First-principles data

ordered AlP₀.₅As₀.₅ (P3m1), +3.6% biaxial strain in the (0001) plane | PBE | strain-induced change in total energy 28.24 meV/atom | mean biaxial stress (tension positive) 5.397 GPa